First-principles data

crystal & case & method & remark & result \\
\hline
GaN (wurtzite), Zn content 8.33% and Si content 8.33% of cation sites & (0001) film, equibiaxial strain 0%, one SQS realization, cell contents Ga$_{40}$Zn$_{4}$Si$_{4}$N$_{48}$ & r2SCAN+rVV10 & - & mean Z* of N normal to the c axis -2.63 e; mean BEC of N along c -2.76 e \\
polar orthorhombic (Pca21) HfO2 with Al on 3.12% of the cation sites and V on 3.12% of the cation sites & stress-free, one quasi-random Hf30AlVO64 cell & r2SCAN+rVV10 & - & effective coordination number of aluminum 5.2; mean bond length of aluminum atoms 1.949 Å; effective coordination number of hafnium 6.6; mean bond length of hafnium atoms 2.123 Å; effective coordination number of vanadium 4.9; mean bond length of vanadium atoms 1.851 Å \\
the gas-phase dissociative ionization e⁻ + Pd(allyl)(OH) → Pd(OH)⁺ + allyl + 2 e⁻ & - & B2GP-PLYP-D3(BJ)//ωB97X-D3(BJ) & not checked against measurements & thermochemical threshold at 0 K 12.26 eV \\
the gas-phase reaction cyclo[C(CH3)(SiCl3)CHCHCHCH] → cyclo[C(CH2)CHCHCHCH] + SiHCl3 & - & CCSD(T)//PBE0-D3(BJ) & the same calculation in ωB97M-V missed its lab check on main-group barriers & ΔH‡_298 (single step) 342.7 kJ/mol \\
an extra Zn atom in organosilicate glass (SiCOH) with two methyl groups to three Si & charge +2, Fermi level at mid-gap, mean over cells' lowest sites & PBEsol on r2SCAN geometries & not checked against measurements; the glass is a bond-switching model & E$_{sol}$ vs. bulk Zn 3.54 eV; solution energy (atomic Zn reference) 1.96 eV \\
an O vacancy holding one H in amorphous InGaZnO4 (cooled at 270 K/ps) & Fermi level at the conduction band minimum, against ½O2 and ½H2 & HSE06 (relaxed in HSE06) & a learned potential made the glass; not checked against measurements; some of its traps are shallow in r2SCAN, and may ionise in a larger cell & root-mean-square deviation of the formation energy from its site average, charge -1 0.63 eV \\
gas-phase dissociative ionization e⁻ + AlMeI → AlMe + I⁺ + 2 e⁻ & - & B2GP-PLYP-D3(BJ)//ωB97X-D3(BJ) & not checked against measurements & thermochemical threshold at 0 K 12.49 eV \\
bulk polar orthorhombic (Pmn21) HfO2 & - & r2SCAN on r2SCAN+rVV10 geometries & not checked against measurements & excess energy over the monoclinic bulk crystal (space group P21/c) 125.0 meV per cation \\